* Nb4VIr5 (P4/mmm), (110) surface, 6.0 Å film: PBEsol DOS near E_F (about ±0.2 eV) 1.039 states/eV per atom
* Y3Fe2B2N3 (I4/mmm, tetragonal): vdW-DF2 DOS near E_F (about ±0.2 eV) 0.265 states/eV per atom, near-E_F spin polarization -19.19 %, maximum local spin moment 1.305 μ_B